Simulation summary

[r2SCAN] Sr2Cu3Al6 (P31m, No. 157), neutral copper monovacancy (V(Cu)), 33-atom cell: DOS near EF (about ±0.4 eV) = 0.410 states/eV per atom
[AM05] MnFe3Si4 (R3, No. 146): DOS near EF (about ±0.4 eV) = 0.902 states/eV per atom, spin polarization near the Fermi level = -5.31 %, max. atomic spin moment ms = 0.432 Bohr magnetons